Simulation summary

Q: What does GGA-PBE give for TaNbS₈ (space group P422, tetragonal)?
A: The lattice constant a is 5.554 Å, the lattice constant c is 6.196 Å, the density is 4.608 g/cm³ and the mean distance to the nearest neighbour is 2.273 Å.

Q: What does GGA-PBE give for Lu5Ni19B6 (space group P6/mmm)?
A: The net moment is 0.00 μB per atom.